DFT results

RPBE ΔSCF on r²SCAN+rVV10 geometries run on Si-terminated bare CoSi₂(111) surface (outermost trilayer Si-Co-Si), Mo atom (bonded to O and 4 Cl, and to Si and Co of the surface) of intact adsorbed MoOCl4, coverage 0.91 per nm² (remark: not checked against measurements; partly dissociated, with a bond stretched by over 18%; at best metastable, as a reacted form is lower; about the mean of a spin-split line; less sure for a transition metal in a compound) finished: work-function-corrected Mo 3d5/2 binding-energy shift (φ of the adsorbate-free surface added) relative to Mo coordinated by O and 4 Cl in the free MoOCl₄ molecule = -6.11 eV
RPBE ΔSCF on r²SCAN+rVV10 geometries run on clean Ir(111) surface, Mo atom (in Cl2MoO; bonded to O and 2 Cl, and to 2 Ir of the surface) of the adsorbed product of the step MoO2Cl2 → MoOCl2* + O*, coverage 0.98 per nm² (remark: not checked against measurements; the product may have lower forms; less sure for a transition metal in a compound) finished: Mo 3d5/2 CLS (reference: Mo bonded to 2 O and 2 Cl in MoO₂Cl₂ gas, adsorbate-free surface WF added) = -4.60 eV
PBEsol ΔSCF on r²SCAN+rVV10 geometries run on clean Pt(111) surface, Mo atom (in F5Mo; bonded to 5 F, and to Pt of the surface) of the adsorbed product of the step MoF6 → MoF5* + F*, coverage 0.94 per nm² (remark: not checked against measurements; the program warned about the relaxation's electronic state; the product may have lower forms; less sure for a transition metal in a compound) finished: work-function-corrected Mo 3d5/2 binding energy shift vs. Mo with 6 bonded F neighbours in MoF₆ vapour (Φ of the adsorbate-free surface added) = -6.08 eV
HSE06 ΔSCF on r²SCAN+rVV10 geometries run on clean hexagonal La₂O₃(0001), Mo atom (in F5Mo; bonded to 5 F, and to O of the surface) of reacted MoF6 (split into F5MoO (with O from the slab, on La) and F (on La)), coverage 0.83 per nm² (remark: not checked against measurements; other products may be lower; a little less sure, as it converged slowly; less sure for a transition metal in a compound) finished: EB(Mo 3d5/2) − EB(Mo 3d5/2 of Mo bonded to 6 F in gas-phase MoF₆) = -5.84 eV
PBEsol ΔSCF on r²SCAN+rVV10 geometries run on pristine GaN(101̄0), Mo atom (bonded to 6 C, and to Ga of the surface) of intact adsorbed Mo(CO)6, coverage 1.01 per nm² (remark: not checked against measurements; less sure for a transition metal in a compound) finished: Mo 3d5/2 BE shift from Mo bonded to 6 C in gaseous hexacarbonylmolybdenum = -0.96 eV
HSE06 ΔSCF on r²SCAN+rVV10 geometries run on hydroxylated (0001) slab of wurtzite ZnO (bridging OH: 5.6 nm⁻²), Mo atom (bonded to 6 F, and to O of the surface) of intact adsorbed MoF6, coverage 0.92 per nm² (remark: not checked against measurements; the slab has an unscreened polarization field; partly dissociated, with a bond stretched by over 18%; a bond of the surface opens; less sure, as electrons probably drifted into a level that the hole pulls down; less sure for a transition metal in a compound) finished: EB(Mo 3d5/2) − EB(Mo 3d5/2 of Mo bonded to 6 F in gas-phase MoF₆) = -6.87 eV
PBEsol ΔSCF on r²SCAN+rVV10 geometries run on pristine AlN(101̄0), Mo atom (bonded to 6 C) of intact adsorbed Mo(CO)6, coverage 1.08 per nm² (remark: not checked against measurements; a bond of the surface opens; less sure for a transition metal in a compound) finished: Mo 3d5/2 BE shift from Mo bonded to 6 C in gaseous hexacarbonylmolybdenum = -2.54 eV